Computed values

Crystal  Space group  Case  Method  Remark  E_f [eV]
La₂PtSe  P6₃/mmc  neutral platinum-on-selenium antisite, 32-atom cell, from the pure elements  DFT-r2SCAN  -  2.4
CdZn₅S₅Se  Cm  neutral selenium-on-sulfur antisite (site 4 of 5), 36-atom cell, from the pure elements  DFT-PBEsol  -  0.3
SrRuZnP  P4/nmm  neutral vacancy on the strontium sublattice, 32-atom cell, from the pure elements  DFT-PBEsol  -  2.7
Cd₅S₃Te₂  Cm  neutral sulfur-on-cadmium antisite (site 4 of 5), 30-atom cell, from the pure elements  vdW-DF3-opt2  doubtful: it includes the strain energy of another functional's geometry  2.2
Hf₅Ga₂C₃  C2/m  neutral vacancy on the gallium sublattice, 30-atom cell, from the pure elements  DFT-HSE06  doubtful: it includes the strain energy of another functional's geometry  3.1
HfNi₄Au  F4̄3m  neutral gold-on-nickel antisite, 24-atom cell, from the pure elements  DFT-r2SCAN  -  0.7
TiCuAl  I4mm  neutral vacancy on the copper sublattice, 27-atom cell, from the pure elements  DFT-r2SCAN  -  1.2
MoRu₇Co₂  Cm  neutral vacancy on the cobalt sublattice (site 1 of 2), 30-atom cell, from the pure elements  optPBE-vdW  doubtful: it includes the strain energy of another functional's geometry  2.2
TiP₂S₆  R3  neutral lithium at an interstitial site, 36-atom cell, from the pure elements  r²SCAN+D3(BJ)  -  -2.4
GaAl2P2As  Cm  neutral Ga interstitial, 36-atom cell, from the pure elements  vdW-DF3-opt2  doubtful: it includes the strain energy of another functional's geometry  3.3
Ga₂O₃  P6₃/mmc  neutral fluorine at an interstitial site, 40-atom cell, O-rich  DFT-r2SCAN  -  1.5
VPt₂S₄Te₂  P1̄  neutral vacancy on the platinum sublattice, 36-atom cell, from the pure elements  DFT-r2SCAN  doubtful: it includes the strain energy of another functional's geometry  3.6
Pb₃SeTe₂  P1̄  neutral vacancy on the tellurium sublattice (site 2 of 3), 24-atom cell, from the pure elements  DFT-PBEsol  doubtful  2.1
CaLa2CBi  P4/mmm  neutral Bi vacancy, 30-atom cell, from the pure elements  DFT-r2SCAN  -  4.3
Ga₅AlP₂As₄  P3m1  neutral native phosphorus interstitial, 36-atom cell, from the pure elements  r²SCAN+D3(BJ)-ATM  -  3.0
K₂P₃  Fddd  neutral native potassium interstitial, 40-atom cell, P-rich  DFT-HSE06  doubtful: it includes the strain energy of another functional's geometry  2.6
PtNi₁₄Cu  Amm2  neutral vacancy on the nickel sublattice (site 5 of 7), 48-atom cell, from the pure elements  DFT-r2SCAN  -  1.7
CrGa3  P42/mnm  neutral Ga vacancy (2-fold site), 32-atom cell, Ga-rich  DFT (LDA)  doubtful: it includes the strain energy of another functional's geometry  2.5
BaLa₂Zn₃  P4/mmm  neutral zinc-on-lanthanum antisite, 24-atom cell, from the pure elements  DFT-HSE06  doubtful: it includes the strain energy of another functional's geometry  1.0
YInAlN3  P21  neutral Al-on-Y antisite, 36-atom cell, from the pure elements  DFT-PBEsol  -  1.2
BaSe₂O₅  C2/c  neutral vacancy on the oxygen sublattice (site 3 of 3), 32-atom cell, from the pure elements  r²SCAN+D3(BJ)  -  2.6
Ga₆PAs₄Sb  Pm  neutral vacancy on the gallium sublattice (next to 2 As, 1 P and 1 Sb), 24-atom cell, from the pure elements  AM05  doubtful: it includes the strain energy of another functional's geometry  2.5
CrPd₆Sn  P4/mmm  neutral vacancy on the palladium sublattice (next to 8 Pd and 4 Sn), 32-atom cell, from the pure elements  DFT (LDA)  doubtful: it includes the strain energy of another functional's geometry  1.4
Sc2Se  P-3m1  neutral H interstitial, 27-atom cell, from the pure elements  DFT-HSE06  doubtful: it includes the strain energy of another functional's geometry  -1.3